First-principles data

bixbyite In2O3 (space group Ia-3), V_In-mediated Mg_In diffusion, path: the lowest for long-range travel, charge -4 | HSE06 (remark: the pair may not be bound; not checked against measurements) | migration barrier 1.98 eV
first intermediate in the aqueous cleavage of the Si-O bond of Si(OH)3-OGe(OH)3 (a cluster model of SiGe's oxide) by water, 3 further explicit waters, in pure water, associative path; at this point: adduct | ωB97M-V/SMD//B3LYP-D4 | Wiberg index of the scissile Si–O bond to the leaving group 0.68 | q_IAO(central Si) 1.88 e | IAO charge on the leaving O -0.98 e
amorphous In-Ga-Zn oxide (In:Ga:Zn = 1:3:2), O atom (bonded to 2 In and 1 Ga; 3.45 Å from the defect) at an O vacancy holding two H (charge +2; as one H on metal and a hydroxyl; the missing O was bonded to 2 In, 1 Ga and 1 Zn; nearest metals Ga at 1.7 Å, In at 2.2 Å, Zn at 2.6 Å, In at 2.7 Å and Ga at 3.7 Å) | HSE06 on r2SCAN geometries (remark: such values missed their lab check; a learned potential made the glass) | ¹⁷O quadrupolar coupling constant C_Q 4.89 MHz
gas-phase cleavage of the parent ion NiO2⁺ into the fragment ion NiO⁺ and atomic O | ωB97M-V//ωB97X-D3(BJ) (remark: not checked against measurements; spin-contaminated) | 0 K dissociation energy 1.40 eV